{"compound": "near-interface H interstitial at SiO2 on GaN(1-100)", "system": "host a-SiO2, depth from interface 1: 3.3 Å, bonded neighbors: 1 O at q = +1, 1 Si at q = -1", "method": "HISS", "remark": "one site in one model; its depth differs with its charge; the same calculation in HSE06 missed its lab check", "(+1/-1) charge transition level above the VBM of GaN [eV]": 3.65}
{"compound": "In-site-doped InGaZnO4 (R3m, Sb/(Sb + In) = 4 at.%, N_Sb = 4.9×10²⁰ cm⁻³)", "system": "Ga and Zn ordered into separate layers, periodic impurities in the neutral charge state, lattice vectors from r2SCAN before doping, SOC off", "method": "DFT (r2SCAN)", "remark": "not checked against measurements; the conduction band edge is ill-defined", "ΔEC on doping, lowest sublevel of the split edge [eV]": -0.473, "spectral weight of the lowest sublevel of the split CBM [%]": 51, "dopant-induced shift of the second-lowest CBM sublevel [eV]": 0.412, "Bloch spectral weight of the next-to-lowest level of the split CB edge [%]": 48}
{"compound": "the reaction Al(CH3)3Cl* → Al(CH3)2Cl* + CH3* on Al/Cu-terminated η2-CuAl(001) (axes b < c < a)", "method": "RPBE//rev-vdW-DF2", "remark": "this method puts whole depositions too far uphill", "reaction energy for separately adsorbed reactants and products [eV]": -0.62}
{"compound": "the reaction IrF* → Ir* + F* on Si-terminated IrSi(011) (axes b < a < c) precovered with 5.1 F per nm²", "system": "1.57 nm² cell", "method": "RPBE//rev-vdW-DF2", "remark": "this method puts whole depositions too far uphill; the surface itself rearranges; the layer rearranges into a higher form than its reference, and a lower one may exist; an adsorbed state may be short-lived", "reaction energy for separately adsorbed reactants and products [eV]": 0.22}
{"compound": "Ge(100)-(2×1), OH + H on every dimer, non-alternating (all OH on the same side of the dimer row)", "system": "reaction O-H* + TiCl4 → O-TiCl3* + HCl (first ligand exchange), surface cell area 1.28 nm²", "method": "HSE06-D3(BJ)//r2SCAN+rVV10", "remark": "not checked against measurements", "adsorption energy before reaction (negative if bound) [eV]": -1.28, "reaction energy from separated reactants to separated products [eV]": -0.70, "reaction energy from separated reactants to adsorbed products, before desorption [eV]": -0.99, "desorption energy of the gas-phase product [eV]": 0.29}
{"compound": "reaction Ni(Me-amd)2* → Ni(CH3NC(CH3)NCH2)(Me-amd)* + H* on Ni(111)", "system": "Me-amd: N,N'-dimethylacetamidinate", "method": "RPBE//rev-vdW-DF2", "remark": "the reactant is unbound in this method, so this means little", "activation energy (Ea) relative to the adsorbed reactant state [eV]": 0.75}
{"compound": "gas-phase protolysis Rh(EtCp)(CO)2 + CH3CH2OH → Rh(CH3CH2O)(CO)2 + EtCpH", "system": "EtCpH: 1-ethylcyclopentadiene", "method": "PBE0-D3(BJ)//ωB97X-D3(BJ)", "remark": "the same calculation in ωB97M-V missed its lab check on activation energies; the saddle lies below the separated products", "Δ‡H at 298 K (singlet PES, referenced to separated reactants) [kJ/mol]": 88.5}
{"compound": "amorphous In-Ga-Zn oxide (In:Ga:Zn = 10:1:1)", "system": "Ga atom (with a share of the trapped electrons; neighbours O at 1.89, 1.89 and 1.95 Å; nearest metal In at 2.88 Å; 1.5 Å from the defect) at an O vacancy (charge 0; the missing O was bonded to 3 In and 1 Ga; nearest metals Ga at 1.5 Å, In at 2.2 Å, In at 2.2 Å, In at 2.8 Å and In at 3.6 Å)", "method": "LAK on r2SCAN geometries", "remark": "such values missed their lab check; a learned potential made the glass; the structure isn't a minimum in HSE06; includes a lasting rearrangement of the glass; the sign means little, as η is near 1", "⁷¹Ga C_Q [MHz]": -16.7, "η (EFG)": 0.99}
{"compound": "reaction Ni(dmap)2(g) + 5/3 Al(CH3)3(g) → NiAl(s) + 2/3 AlH2(dmap)(g) + 4/3 CH3N(CH3)CH2C(CH3)O(g) + 5 CH3(g)", "system": "dmap: 1-dimethylamino-2-propoxide", "method": "RPBE//rev-vdW-DF2", "remark": "this method missed its lab check, putting depositions too far uphill", "ΔE_elec of reaction [eV]": 6.39, "ΔG at 200 °C with each gas at 1 bar [eV]": 2.50, "ΔG at 300 °C with each gas at 1 bar [eV]": 1.82, "ΔG at 400 °C with each gas at 1 bar [eV]": 1.15}
{"compound": "clean β-Si3N4 (0001) surface after reconstruction", "system": "one impact of a neutral 5 eV O atom, θ = 0°, aim point 0.1 Å from the topmost Si, impact parameter 0.10 Å to an Si 0.6 Å below the top and 1.66 Å to an N at the top, T = 0 K, depth positive below the host's top atom, negative above", "method": "r2SCAN molecular dynamics", "remark": "the total energy wasn't well conserved; one trajectory, not a mean", "potential energy change at 1.1 fs [eV]": -0.11, "potential energy change at 9.1 fs [eV]": -0.28, "potential energy change at 16.9 fs [eV]": -0.79, "potential energy change at 24.5 fs [eV]": 0.00, "potential energy change at 28.3 fs [eV]": 3.40, "potential energy change at 40.3 fs [eV]": 1.38}
{"compound": "La/Sc co-doped CaTiO3 perovskite (4 La replacing Ca and 4 Sc replacing Ti per 8 f.u.)", "system": "one SQS supercell, lattice and ions fully relaxed", "method": "HSE06 on r2SCAN+rVV10 geometries", "remark": "not checked against measurements; the perovskite cell's tilts and polarity may come from its cation order", "E − 0.5 E(perovskite CaTiO3) − 0.5 E(perovskite LaScO3) [meV per formula unit]": 67.1}
{"compound": "the reaction AlH(CH3)2* → Al(CH3)2* + H* on Al-terminated γ-TiAl(110) precovered with 10.2 CH3 per nm²", "system": "1.37 nm² cell", "method": "RPBE//rev-vdW-DF2", "remark": "this method puts whole depositions too far uphill; the surface itself rearranges; an adsorbed state may be short-lived; it may split as it lands; a bond is so stretched that an adsorbate may be little more than its pieces; the layer rearranges into a higher form than its reference, and a lower one may exist; the layer rearranges into a lower form than its reference; the layer has a lower arrangement that the search missed; may include a further rebuilding of the surface", "reaction energy for separately adsorbed reactants and products [eV]": 1.02}
{"compound": "*HfH(NH) → *Hf(NH) + *H on the Hf/N-terminated HfN(100) facet", "method": "r2SCAN+rVV10//rev-vdW-DF2", "remark": "the same calculation in rev-vdW-DF2 missed its lab check", "activation energy (Ea) relative to the adsorbed reactant state [eV]": 1.10}
{"compound": "surface reaction MoOCl4_ads → MoCl4_ads + O_ads on Mo(110) with 5.3 × 10¹⁴ cm⁻² of preadsorbed CO", "system": "1.12 nm² surface supercell", "method": "rev-vdW-DF2", "remark": "this method missed its lab check on clean surfaces' barriers; a pose with a barely broken bond is lower; an adsorbed state may be short-lived; it may split as it lands; the saddle has no imaginary mode on a rigid slab; the layer rearranges into a higher form than its reference, and a lower one may exist; further bonds break past the saddle", "activation energy (Ea) relative to the adsorbed reactant state [eV]": 0.00}
{"compound": "monoclinic BiSbTe3", "space_group": "P2/m, No. 10", "system": "substitutional copper impurity at the bismuth site, ordered phase of the alloy", "method": "DD-RSH-CAM + a hydrogenic model with r2SCAN's band mass", "remark": "an unsure finite-size correction; spin-orbit coupling matters here, and is left out; less sure for a partly filled d or f shell; this method missed its lab check", "transition level ε(0/-) measured from the VBM [eV]": 0.00, "transition level ε(0/-) measured down from the CBM [eV]": 0.47, "transition level ε(-/2-) measured from the VBM [eV]": 0.00, "transition level ε(-/2-) measured down from the CBM [eV]": 0.47}
{"compound": "amorphous SiO2 surface at a coverage of 4.1 F atoms per nm²", "system": "intact adsorbed NH3, coverage = 0.69/nm2", "method": "r2SCAN on r2SCAN+rVV10 geometries", "remark": "one small patch, and a learned potential made the glass; the surface is metastable, as it has a lower form", "adsorption-induced vacuum level shift ΔE_vac (relative to the surface without adsorbate) [eV]": -0.82}